Formula; Space group; Case; Method; Remark; Isotropic HFCC of ²⁹Si [MHz]; ²⁹Si dipolar hyperfine coupling T (A∥ = a_iso + 2T) [MHz]
4H-SiC; -; Si–O complex (Si_C–O_i), 4H polytype, charge -1, spin 1/2, on the hexagonal site of C, about Cs symmetry, nucleus: Si with 1 O at 1.82 Å and 4 Si at 2.15 to 2.24 Å, part of the defect and with the most spin; HSE06; "this charge is never the stable one; the isotropic part lacks core polarization"; -70.5; -18.4
diamond cubic Si; -; Cu at an interstitial site, charge 0, spin 1/2, about Td symmetry, nucleus: Si with 4 Si at 2.36 Å, 4.69 Å from the atom with the most spin, mean of 4 alike; r2SCAN on HSE06 geometries; "probably depends on the cell's size; the isotropic part lacks core polarization"; -24.9; -0.41
beta-Si3N4; P63/m; Hg on Si's site, charge +1, spin 3/2, about C1 symmetry, nucleus: Si with 4 N at 1.71 to 1.74 Å, 3.66 Å from the atom with the most spin; DD-PBE0 on HSE06 geometries; "the ground state is unsure; the isotropic part lacks core polarization"; 8.96; 0.16
zinc-blende Si0.5Ge0.5; -; Si-site vanadium, an ordered alloy, charge -1, spin 1, about Td symmetry, nucleus: Si with 4 Ge at 2.39 to 2.41 Å, 3.94 Å from the atom with the most spin, mean of 12 alike; DD-PBE0 on HSE06 geometries; the isotropic part lacks core polarization; -11.5; -0.26